Simulation summary

The (010) face of SnGeSeTe (Cc) (thickness t = 4.2 Å) was studied in HISS, where its ionization potential (IP) equals 5.21 eV. The (100) surface of Co4Ni (C2/m) (7.1 Å film) was studied in GGA-PBEsol, where its magnetic moment equals 1.49 Bohr magnetons per atom. The (110) face of Ti3WIr2 (P4/mmm) (thickness t = 8.8 Å) was studied in HSE, where its calculated energy band gap equals 0.00 eV. The (100) face of Sc2In3 (P4/m) (thickness t = 17.7 Å) was studied in r²SCAN, where its E_vac − EF equals 3.87 eV.